At the r²SCAN+rVV10 level, layered hexagonal Al0.67Sc0.33N alloyed with Mg and Hf (4.17% and 4.17% of the cation sublattice, respectively), flat layers imposed (stress-free, one quasi-random Al28Sc16Hf2Mg2N48 cell) shows an average Bader charge of Al of 2.51 e, an average Bader charge of Sc of 1.88 e, an average Bader charge of Hf of 2.35 e, an average Bader charge of Mg of 1.70 e and an average Bader charge of N of -2.26 e.
According to r²SCAN+rVV10, layered hexagonal AlN alloyed with Mg and Zr (16.7% and 16.7% of the cation sublattice, respectively), flat layers imposed (clamped to the wurtzite phase's (0001) plane at +3% biaxial strain, one quasi-random Al32Mg8Zr8N48 cell) has an average Bader charge of Al of 2.51 e, an average Bader charge of Mg of 1.70 e, an average Bader charge of Zr of 2.29 e and an average Bader charge of N of -2.34 e.